Simulation summary

(111) face of silicon with one hydrogen atom chemisorbed on each outermost atom, band of the antisymmetric C-H stretch of CH3 bonded to C (6 modes per cell) at the reacting site after the step Si-H* + Hf(NEtMe)4 → Si-Hf(NEtMe)3* + HNEtMe, in-plane cell area of 1.2 nm² | rev-vdW-DF2 (remark: the product may have lower forms) | mean length of the bonds involved in the stretch 1.102 Å
hydroxylated α-cristobalite SiO2(101) (single silanols, 4.9 OH/nm²), band of the O-H stretch of OH bonded to Hf and Si (one mode per cell) at the reacting site after the step O-HfCl3* + NH3 → O-HfCl2(NH2)* + HCl (earlier: HfCl4 binds at O-H and loses Cl as HCl), in-plane cell area of 1.6 nm² | r2SCAN+rVV10 (remark: the product may have lower forms) | mean length of the bonds involved in the stretch 0.971 Å | bond-parallel Cartesian force constant k_∥ between the two bonded atoms 45.6 eV/Å²